When an adsorbed W5 cluster on the basal plane of monolayer 1T-PtSe2 (lowest-energy flat-lying configuration) is calculated with r2SCAN+rVV10 (remark: the flat form isn't level), the shortest W-W distance within the cluster is 2.30 Å, the shortest distance to a surface Se atom is 2.44 Å, the net Bader charge on the cluster is 1.91 e, the net Hirshfeld spin moment on the cluster is 0.0 μB and the adhesion energy against the free cluster frozen in this shape (positive if bound) is 6.54 eV.
When W_5 cluster on monolayer WS2 (lowest-energy 3D or upright configuration) is calculated with r2SCAN+rVV10, the shortest W-W distance within the cluster is 2.34 Å, the shortest distance to a surface S atom is 2.39 Å, the net Bader charge on the cluster is 1.39 e, the net Hirshfeld spin moment on the cluster is 1.5 μB and the adhesion energy against the free cluster frozen in this shape (positive if bound) is 4.15 eV.
When a 6-atom W cluster on Ag(111) (lowest flat-lying form) is calculated with r2SCAN+rVV10, the shortest W-W distance within the cluster is 2.26 Å, the shortest distance to a surface Ag atom is 2.77 Å, the net Bader charge on the cluster is 1.01 e, the net Hirshfeld spin moment on the cluster is 0.3 μB and the adhesion energy against the free cluster frozen in this shape (positive if bound) is 10.13 eV.
When W_2 cluster on monolayer WSe2 (lowest-energy 3D or upright configuration) is calculated with r2SCAN+rVV10, the shortest W-W distance within the cluster is 2.18 Å, the shortest distance to a surface Se atom is 2.59 Å, the net Bader charge on the cluster is 0.37 e, the net Hirshfeld spin moment on the cluster is 0.8 μB and the adhesion energy against the free cluster frozen in this shape (positive if bound) is 1.61 eV.
We ran r2SCAN+rVV10 on W_3 supported on α-cristobalite SiO2(101) with Si-CH3 groups at a coverage of 4.9 nm⁻² (lowest-energy 3D or upright configuration) and found that its shortest W-W distance within the cluster is 2.23 Å, its shortest distance to a surface H atom is 2.00 Å, its net Bader charge on the cluster is 0.16 e, its net Hirshfeld spin moment on the cluster is 0.0 μB and its adhesion energy against the free cluster frozen in this shape (positive if bound) is 1.03 eV.
When a 5-atom W cluster on β-Si3N4(10-10) with 4.5 NH2 and 4.5 NH per nm² (lowest heaped or upright form) is calculated with r2SCAN+rVV10, the shortest W-W distance within the cluster is 2.32 Å, the shortest distance to a surface N atom is 2.28 Å, the net Bader charge on the cluster is 0.14 e, the net Hirshfeld spin moment on the cluster is 0.1 μB and the adhesion energy against the free cluster frozen in this shape (positive if bound) is 5.10 eV.
When tungsten cluster (n = 4) on a bare MgO(100) substrate (lowest-energy flat-lying configuration) is calculated with r2SCAN+rVV10 (remark: the flat form isn't level), the shortest W-W distance within the cluster is 2.31 Å, the shortest distance to a surface O atom is 2.07 Å, the net Bader charge on the cluster is -0.30 e, the net Hirshfeld spin moment on the cluster is 0.1 μB and the adhesion energy against the free cluster frozen in this shape (positive if bound) is 4.35 eV.
We ran r2SCAN+rVV10 on Ta(110)-supported W5 cluster (lowest-energy flat-lying configuration) and found that its shortest W-W distance within the cluster is 2.49 Å, its shortest distance to a surface Ta atom is 2.47 Å, its net Bader charge on the cluster is -2.02 e, its net Hirshfeld spin moment on the cluster is 0.0 μB and its adhesion energy against the free cluster frozen in this shape (positive if bound) is 21.78 eV.
When a 3-atom W cluster on θ-TaN(0001) with a full layer of NH in the sites of the next N (lowest-energy flat-lying configuration) is calculated with DFT (PBEsol) (remark: an idealized termination), the shortest W-W distance within the cluster is 2.29 Å, the shortest distance to a surface N atom is 2.03 Å, the net Bader charge on the cluster is 1.58 e, the net Hirshfeld spin moment on the cluster is 1.8 μB and the adhesion energy against the free cluster frozen in this shape (positive if bound) is 3.87 eV.